First-principles data

Crystal & System & Functional & Remark & q (E$_{VBM}$ ≤ E$_{F}$ ≤ E$_{CBM}$, In$_{0.5}$Ga$_{0.5}$As) [e] \\
\hline
Ga dangling bond (backed by three As) with added F near the interface of Al2O3 on In0.5Ga0.5As(110) & 1.1 Å into the In$_{0.5}$Ga$_{0.5}$As from interface 1, its upper (110) face against Al$_{2}$O$_{3}$ & HISS & one site in one model; shallow levels aren't counted; a lower structure may be missing; the passivant also bonds to other atoms & 0.00 \\